IrPtSi (F-43m, no. 216), on the lattice of PtNiSi
functional: DFT (PBEsol)
D(E) averaged from about 0.2 eV below to about 0.2 eV above EF: 0.275 states/eV per atom
average electron speed at the Fermi level: 10.99 10⁵ m/s

Sn8CuSb (C222, no. 21), on the lattice of AuSn8Sb
functional: DFT (PBE)
remark: doubtful
D(E) averaged from about 0.2 eV below to about 0.2 eV above EF: 0.572 states/eV per atom

RuCoPtAg (Pmmm), at 3 GPa
functional: LDA (VWN)
D(E) averaged from about 0.2 eV below to about 0.2 eV above EF: 1.627 states/eV per atom
average electron speed at the Fermi level: 2.543 10⁵ m/s
electron spin polarization in an energy window around EF: -18.12 %
maximum local spin moment: 1.451 Bohr magnetons

Al4CuAg (P4/mmm, no. 123)
functional: revPBE
D(E) averaged from about 0.2 eV below to about 0.2 eV above EF: 0.329 states/eV per atom

CoAg3 (Pmm2)
functional: PW91
D(E) averaged from about 0.2 eV below to about 0.2 eV above EF: 0.954 states/eV per atom
average electron speed at the Fermi level: 2.644 10⁵ m/s
electron spin polarization in an energy window around EF: -72.66 %
maximum local spin moment: 1.797 Bohr magnetons

ZrSbS2 (Pmm2, no. 25)
functional: WC
D(E) averaged from about 0.2 eV below to about 0.2 eV above EF: 0.572 states/eV per atom
average electron speed at the Fermi level: 3.830 10⁵ m/s

TaNbC2 (Pmm2)
functional: optB86b-vdW
D(E) averaged from about 0.2 eV below to about 0.2 eV above EF: 0.809 states/eV per atom
average electron speed at the Fermi level: 3.542 10⁵ m/s

fcc iridium (Fm-3m, no. 225)
functional: LAK
D(E) averaged from about 0.2 eV below to about 0.2 eV above EF: 0.896 states/eV per atom
average electron speed at the Fermi level: 8.049 10⁵ m/s
polycrystalline shear modulus in the Voigt-Reuss-Hill approximation: 217.2 GPa
E_VRH: 532.5 GPa
elastic modulus C11: 560.0 GPa
elastic modulus C12: 205.0 GPa
measured: shear modulus 210 GPa (fcc), Young's modulus 530 GPa (fcc, approximate), C11 580 GPa (single crystal, 300 K), C12 242 GPa (fcc, 298 K)

ReMoTe4 (P-6m2, no. 187)
functional: DFT-LDA
D(E) averaged from about 0.2 eV below to about 0.2 eV above EF: 0.640 states/eV per atom
maximum local spin moment: 0.001 Bohr magnetons

KGeAsCl2 (P-6m2, no. 187), at 1.5 GPa
functional: DFT (r2SCAN)
D(E) averaged from about 0.2 eV below to about 0.2 eV above EF: 1.007 states/eV per atom

Ta2Se5 (Cmmm, no. 65)
functional: MS2
D(E) averaged from about 0.2 eV below to about 0.2 eV above EF: 0.591 states/eV per atom

AlIn3P4 (Pmmm, no. 47)
functional: DFT (PBEsol)
D(E) averaged from about 0.2 eV below to about 0.2 eV above EF: 0.319 states/eV per atom

AgIn3 (P-6m2)
functional: DFT (PBEsol)
D(E) averaged from about 0.2 eV below to about 0.2 eV above EF: 0.432 states/eV per atom
average electron speed at the Fermi level: 9.866 10⁵ m/s

Ba2SrIrO6 (Fm-3m)
functional: DFT (PBE)
remark: not the ground state
D(E) averaged from about 0.2 eV below to about 0.2 eV above EF: 0.279 states/eV per atom
electron spin polarization in an energy window around EF: 28.21 %
maximum local spin moment: 1.418 Bohr magnetons

TaTiN2O (Fmmm, no. 69)
functional: DFT (PBEsol)
D(E) averaged from about 0.2 eV below to about 0.2 eV above EF: 0.485 states/eV per atom
electron spin polarization in an energy window around EF: 67.17 %
maximum local spin moment: 0.586 Bohr magnetons

RuTiLa2O6 (P4/mmm, no. 123)
functional: revPBE
D(E) averaged from about 0.2 eV below to about 0.2 eV above EF: 0.245 states/eV per atom